DFT results

When GaCoTi2(110) surface (P4/mmm, tetragonal) (5.9 Å thick layer) is calculated with r2SCAN+rVV10, the surface energy is 2.00 J/m². We ran vdW-DF-C09 on H substituting for O (site 1 of 3) in Bi2SO6 (C2/c) (2.78% H) and found that its net spin moment of the cell is 1 μB and its largest spin moment on one atom is 0.570 μB. When InCo2Nb2 (P4/mbm, tetragonal) is calculated with PBEsol, the density of states within about 0.2 eV of the Fermi level is 0.729 states/eV per atom, the shear modulus (Hill average) is 73.65 GPa, the Young's modulus (Hill average) is 196.3 GPa, the elastic constant C11 is 277.7 GPa, the elastic constant C12 is 144.9 GPa and the elastic constant C13 is 160.6 GPa. When GdNiAl4Ge2 (R-3m) is calculated with BEEF-vdW (remark: doubtful), the spin polarisation near the Fermi level is -17.27 %. When Au2CaSr2(101) surface (P4/mbm, tetragonal) (11.8 Å thick layer) is calculated with r2SCAN, the work function is 2.74 eV. When YMg4Ca5(101) surface (P4/mmm, tetragonal) (3.8 Å thick layer) is calculated with HSE06, the density of states within about 0.2 eV of the Fermi level is 0.792 states/eV per atom. We ran r2SCAN on a cadmium substitutional on gallium in GaGd3O (C222, orthorhombic) (substitution level 1/6) and found that its density of states within about 0.4 eV of the Fermi level is 0.509 states/eV per atom, its spin polarisation near the Fermi level is 0.86 %, its net spin moment of the cell is 0.236 μB and its largest spin moment on one atom is 7.101 μB. We ran SevenNet-l3i5 (machine-learned potential) on ZrAuAgK2Te4 (C222, orthorhombic) and found that its highest zone-centre vibration of the computed cell is 211.9 cm⁻¹ and its energy of mixing from K2Ag2ZrTe4 and K2Au2ZrTe4 in the C222 structure is -1.549 meV/atom. When Cu3Au-type Pt3Cr(311) surface (4.7 Å thick layer) is calculated with r2SCAN, the work function is 5.36 eV. We ran r2SCAN on L12 AlPt3(311) surface (5.8 Å thick layer) and found that its density of states within about 0.2 eV of the Fermi level is 0.618 states/eV per atom. When GaNiRhMn(110) surface (F-43m, cubic) (8.3 Å thick layer) is calculated with r2SCAN, the work function is 4.61 eV. When a neutral indium monovacancy in In3Ti2Hf3 (P6_3/mcm, hexagonal) (supercell of 32 atoms) is calculated with MS-PBEl, the density of states within about 0.4 eV of the Fermi level is 1.074 states/eV per atom. We ran PET-OMat-S (machine-learned potential) on Ga4In3AlP6Sb2 (Pm, monoclinic) and found that its energy of formation is -0.26 eV per atom. We ran PBEsol+DMFT on an iron substitutional on zinc in cubic zinc dioxide (Fe doping level: 6.25%) and found that its largest lasting moment of a d shell in the paramagnet is 3.847 μB and its largest instantaneous moment of a d shell is 3.872 μB. When a neutral Hf vacancy in HfZrN2 (Pmmn) (32-atom cell, from the pure elements) is calculated with vdW-DF2 (remark: doubtful: it includes the strain energy of another functional's geometry), the defect formation energy is 2.62 eV. We ran LDA on a tantalum substitutional on niobium in MoNbB2 (Amm2, orthorhombic) (substitution level 1/7) (remark: doubtful: it includes the strain energy of another functional's geometry) and found that its substitution energy is -0.08 eV. We ran rMS-RPBEl on MoWNbTa(110) surface (F-43m, cubic) (9.1 Å thick layer) (remark: doubtful: it includes the strain energy of another functional's geometry) and found that its surface energy is 2.84 J/m². When Ga2Te2Se (Cc, monoclinic) is calculated with PET-OMat-S+D3(BJ) (machine-learned potential), the energy of formation is -0.37 eV per atom. We ran rev-vdW-DF2 on Ga2Ba3(110) surface (C2/c, monoclinic) (12.3 Å thick layer) and found that its density of states within about 0.2 eV of the Fermi level is 0.859 states/eV per atom. We ran HSEsol on rutile ruthenia(110) surface (9.5 Å thick layer) and found that its work function is 5.97 eV. In the lab, RuO2 (tetragonal, P42/mnm) shows a work function of 5.2 eV. We ran LDA on RhZrAs(110) surface (F-43m, cubic) (4.3 Å thick layer) and found that its calculated band gap is 0.29 eV. We ran r2SCAN+rVV10+SOC on Sn4AuPt2 (R-3m, rhombohedral) and found that its density of states within about 0.2 eV of the Fermi level is 0.298 states/eV per atom. When the (10-10) surface of Ti2PtAl3 (P63/mmc) (4.5 Å film) is calculated with r2SCAN (remark: doubtful: it includes the strain energy of another functional's geometry), the surface energy is 1.75 J/m². When the neutral gallium self-interstitial in Al2Ga3ScN6 (R3, rhombohedral) (supercell of 48 atoms) is calculated with HSE06, the calculated widest gap near the Fermi level is 1.486 eV, the calculated gap between filled and empty levels is 0.300 eV, the net spin moment of the cell is 1 μB and the largest spin moment on one atom is 0.072 μB.